Simulation summary

Task: estimate the r2SCAN+rVV10 result for Cl2 on the Si(100)-(2×1):F surface, one F on every dimer atom (coverage 0.85 per nm², reacted: split into 2 × Cl (on Si), 1 Cl-Cl bond opened) (remark: not checked against measurements; other products may be lower).
Answer: E_ads for reactive adsorption from the gas phase (negative if exothermic) -3.91 eV

Task: estimate the RPBE-D3//r2SCAN+rVV10 result for Hf(NEt2)4 adsorbed on α-cristobalite SiO2(101) with 4.9 single silanols per nm² (coverage 0.61 per nm², reacted: HfC16H41N4 (with H from the surface, on O)) (remark: the same calculation in r2SCAN+rVV10 missed its lab check; other products may be lower).
Answer: E_ads for reactive adsorption from the gas phase (negative if exothermic) -1.69 eV